Computed values

Formula	Symmetry	Method	Result
Ba2CaBiO6	R-3	DFT (r2SCAN)	barium 5d density of states at the Fermi energy per eV per barium atom 0.061; calcium 3d density of states at the Fermi energy per eV per calcium atom 0.024; bismuth 6s density of states at the Fermi energy per eV per bismuth atom 0.001; bismuth 6p density of states at the Fermi energy per eV per bismuth atom 0.009; oxygen 2p density of states at the Fermi energy per eV per oxygen atom 0.95
LaY2Rh3	P-3m1	DFT (r2SCAN)	lanthanum 5d density of states at the Fermi energy per eV per lanthanum atom 0.34; lanthanum 4f density of states at the Fermi energy per eV per lanthanum atom 0.034; yttrium 4d density of states at the Fermi energy per eV per yttrium atom 0.34; rhodium 4d density of states at the Fermi energy per eV per rhodium atom 0.56